First-principles data

DD-PBE0 gives Ta substituting for Ca in cubic CaSiO3 perovskite [Pm-3m] (1 in 8) (remark: doubtful: the moment doesn't fit the electron count, so bands are partly filled on this k-mesh) a theoretical largest spacing between adjacent energy levels near the Fermi level of 3.802 eV, a theoretical occupied-unoccupied gap of 0.000 eV, a net spin magnetic moment per cell of 2.75 μB and a maximum spin magnetic moment on a single atom of 1.888 μB.
PET-MAD-S 1.6 (machine-learned potential) gives intermetallic Au2ZnAl2 [Pmmn, No. 59] a lowest Γ-point phonon frequency excluding acoustic modes (imaginary reported as negative) of 27.56 cm-1.
DFT (PBEsol) gives a (110)-oriented intermetallic MgYPdAg surface [F-43m, No. 216] (16.8 Å film) a workfunction of 3.43 eV.
r2SCAN meta-GGA predicts that a V_Rh^× center (site 2 of 2) in barium rhodium silicide BaRh2Si9 [P-1, No. 2] (48-atom cell) has an avg. 1NN radial relaxation around the defect (+ outward, − inward) of -0.068 Å and a largest displacement magnitude among host-lattice atoms of 0.186 Å.
TASK gives a (100) slab of hafnium platinum silicide HfPt2Si2 [I4/mmm, No. 139] (5.9 Å film) a near-Fermi-level density of states (DOS, window half-width ≈ 0.2 eV) of 0.536 states/eV per atom.
HSE06 hybrid DFT gives a (11-20) slab of barium palladium germanide BaPd2Ge [P6_3/mmc, No. 194] (6.6 Å film) a near-Fermi-level density of states (DOS, window half-width ≈ 0.2 eV) of 0.440 states/eV per atom.
DFT (PBEsol) predicts that Sr substituting for Ba in Ba2P [Cmce] (1 in 16) has a unit-cell parameter a of 4.559 Å, a b of 7.836 Å, a c lattice constant of 15.91 Å, a ⟨d⟩ from the doped site to its 3 NNs of 3.025 Å and a relative change in volume per atom of -1.106 %.
r2SCAN+SOC gives BeTl2GeTe4 [I-42m] a theoretical direct gap Eg,dir of 0.589 eV.